- NaPdAu3C6N6 [P312]: vdW-DF2 calculated energy gap 0.0 eV
- Cu2RhTi [I4/mmm], +1.5% [100] uniaxial strain: r²SCAN-L calculated energy gap 0.0 eV
- Co2IrMo4Rh [P4/mmm]: HSEsol calculated energy gap 0.0 eV
- Al2GaP3 [Cc], +2% [100] uniaxial strain: DFT (LDA) calculated energy gap 1.4 eV
- Ru7V [Fm-3m], keeping the VNi7 lattice: HISS calculated energy gap 0.0 eV
- beta-tetrathiafulvalene (C6H4S4), pressure: 1 GPa: r²SCAN+rVV10 calculated energy gap 1.7 eV
- beta-quartz O2Si, +1.6% [0001] uniaxial strain, lateral dimensions fixed: HSE06@PBE calculated energy gap 7.4 eV [observed: unstrained O2Si (amorphous, fused silica): band gap = 9.0 eV (298 K)]
- O4Ru [C2/c], +1.5% [100] uniaxial strain: HSE06+D3(BJ) calculated energy gap 3.5 eV
- HgMg4Se2Te3 [R3m]: evGW0@r²SCAN calculated energy gap 1.9 eV
- LaAlP2O6 [R-3m], on the lattice of LaAlB2O6: DFT-HSE06 calculated energy gap 4.9 eV
- Al4Ir3Pt [Im-3m]: DFT-PBEsol calculated energy gap 0.0 eV
- Co7Cu [Fm-3m]: PBEsol+DMFT calculated energy gap 0.0 eV
- Ba2PtCu [R3m], -2.25% biaxial strain in the (0001) plane: DFT-HSE06 calculated energy gap 0.0 eV
- Pb2STe [Cmmm]: r²SCANh calculated energy gap 1.0 eV
- B4Ga3O12Y [R32], pressure: 16 GPa: evGW@r²SCAN calculated energy gap 8.8 eV
- Pb2LaNbO6 [C2/m]: DFT-PBEsol calculated energy gap 1.9 eV